Cl-on-Si substitution at the tetragonal-MoSi₂(110)/Ru(0001) coincidence interface, solute coverage 1 atom per 1.24 nm², 7:19 coincidence cell, 4.2° rotation, Ru strained 1.6% and 1.3% by r2SCAN (remark: not checked against measurements; an idealized interface, with no sites tried inside the Ru; the conductor would break within itself first) -> energy to move a solute from a substitutional site in bulk MoSi₂ to the MoSi₂ fracture surface (negative if bound) -5.04 eV
substitutional Ru on Si sites at the MoSi₂(110)/TaN(0001) interface (tetragonal MoSi₂, Ta-terminated WC-type TaN), areal solute density 1/0.71 nm⁻², commensurate 4:9 surface cells, θ = 0.1°, ε(TaN) = 2.8%, 2.5% by r2SCAN (remark: not checked against measurements; an idealized interface, with no sites tried inside the TaN; may not be fully relaxed; the host has moments that may be an artifact; the conductor would break within itself first) -> ΔE_seg (substitutional site in bulk MoSi₂ → TaN fracture surface, < 0 if bound) -3.01 eV
Ti_Si substitution at the coincidence-site-lattice interface between tetragonal MoSi₂(110) and β-Si₃N₄(0001), areal solute density 1/0.53 nm⁻², commensurate 3:1 surface cells, θ = 29.9°, ε(Si₃N₄) = 3.1%, 2.8% by r2SCAN (remark: not checked against measurements; an idealized interface, with no sites tried inside the Si3N4; may not be fully relaxed; the fracture surfaces are metastable; includes a transfer of charge that parted faces wouldn't have) -> ΔE_seg (substitutional site in bulk MoSi₂ → Si₃N₄ fracture surface, < 0 if bound) -0.90 eV